| formula | space group | case | method | remark | result |
|---|---|---|---|---|---|
| Am4Cm6O19 | Cm | - | r2SCAN | - | states at the Fermi level per eV per atom of its element (Am 6d) 0.016; states at the Fermi level per eV per atom of its element (Am 5f) 0.63; states at the Fermi level per eV per atom of its element (Cm 6d) 0.019; states at the Fermi level per eV per atom of its element (Cm 5f) 0.47; states at the Fermi level per eV per atom of its element (O 2p) 0.20 |
| Ti5Cu2S10 | P-1 | - | r2SCAN | - | elastic constant (C24) -2.3 GPa; elastic constant (C25) 4.9 GPa; elastic constant (C26) 9.4 GPa; elastic constant (C34) 26.6 GPa; elastic constant (C35) -13.6 GPa; elastic constant (C36) 3.7 GPa |
| ZnCuF5 | C2/c | - | r2SCAN | - | computed least direct gap 1.02 eV |
| CoNiTe4 | C2/m | - | r2SCAN+rVV10 | - | elastic constant (C44) 41.8 GPa; elastic constant (C55) 29.3 GPa; elastic constant (C66) 13.2 GPa; elastic constant (C15) -18.5 GPa; elastic constant (C25) -8.4 GPa; elastic constant (C35) -23.5 GPa |
| NiZnSi2O6 | C2/c | - | r2SCAN+U | - | bulk over shear modulus 1.73; longitudinal sound speed 6.73 km/s; transverse sound speed 3.84 km/s; mean sound speed 4.27 km/s; Debye temperature 576 K; minimum lattice thermal conductivity 1.6 W/(m K) |
| Gd2Si2O7 (gadolinium pyrosilicate) | C2/m | Gd-155 Moessbauer spectrometry | r2SCAN | - | isomer shift against a source in SmPd3 (Gd) 0.52 mm/s; quadrupole coupling (Gd) 8.68 mm/s; field gradient Vzz (Gd) 19.7 ×10²¹ V/m²; field gradient's asymmetry (Gd) 0.58 |
| rhombohedral cesium lead fluoride | - | - | r2SCAN | - | field gradient Vzz (F) 4.86 ×10²¹ V/m²; field gradient's asymmetry (F) 0.07 |
| Pd3AuAl4 | R3 | - | r2SCAN | - | electrons per atom (filled shells, Pd 4d) 9.3; band centre from the Fermi level (filled shells, Pd 4d) -4.30 eV; electrons per atom (filled shells, Au 5d) 9.5; band centre from the Fermi level (filled shells, Au 5d) -6.40 eV; electrons per atom (filled shells, Al 3p) 2.2; band centre from the Fermi level (filled shells, Al 3p) -4.59 eV |
| Bi2PmK3Se6 | C2/m | - | HSE06 | 4f levels left out | computed least direct gap 2.66 eV |
| SrCu4Al4 | I4/m | - | r2SCAN | - | reflectance (450 nm) 61 %; reflectance (550 nm) 64 %; reflectance (633 nm) 62 %; reflectance (650 nm) 61 % |
| PdSbAs2 | C2/m | - | r2SCAN | - | nearest neighbours (As–As) 2.46 Å; nearest neighbours (Pd–As) 2.51 Å; nearest neighbours (Pd–Sb) 2.80 Å |
| ThLiNaF6 | P42nm | - | r2SCAN shifted to the HSE06 gap | - | onset of direct absorption at 1 per μm 8.98 eV; computed onset above band gap 0.08 eV; onset of direct absorption at 10 per μm 9.66 eV; direct absorption at 589 nm 0.00 per μm; efficiency of an ideal solar cell 0.5 μm thick by direct absorption 0.0 % |
| Bi2SnPt2 | P21/m | - | HSE06 | - | computed band gap 0.00 eV |
| Cs2BaO4 | I-42d | - | r2SCAN | - | mean Bader basin volume (Cs) 35.9 Å³; mean Bader basin volume (Ba) 24.3 Å³; mean Bader basin volume (O) 15.6 Å³ |
| Zr4GaN2S | P-6m2 | - | r2SCAN | - | permittivity at 633 nm (ε1) -1.2; permittivity at 633 nm (ε2) 18 |
| CuPd12Fe6 | R-3 | - | r2SCAN | - | site moments (Fe) 3.37 μB |
| Cr23C6-type Al3Ni20B6 | - | - | r2SCAN | - | interband ε2 (3 eV) 13; interband ε2 (5 eV) 6.4 |
| TcCsH2Br8 | P-1 | - | r2SCAN+rVV10 shifted to the HSE06 gap | - | refractive index at 589 nm (at 34° from a) 2.19; refractive index at 589 nm (nearly perpendicular to the ac plane) 2.24; refractive index at 589 nm (at 49° from c) 2.74 |
| GaPt4Pd4 | I4/mmm | - | r2SCAN | - | mean Bader charge (Pd) 0.00 e; mean Bader charge (Pt) -0.21 e; mean Bader charge (Ga) 0.87 e |
| In2Rh7Ba3 | R-3m | - | r2SCAN | - | states at the Fermi level 0.36 per eV per atom |
| LaCa5N4 | C2/m | - | r2SCAN | - | volume 20.5 Å³ per atom |
| MoNb3Ta | Cm | - | r2SCAN | - | energy of formation -0.04 eV per atom |
| MnV4O12 | C2 | - | r2SCAN+U | - | bulk modulus 57 GPa |
| Zn4Ni5W | P4/mmm | - | r2SCAN | - | resistivity times mean free path along worst axis 12.1 ×10⁻¹⁶ Ω m² |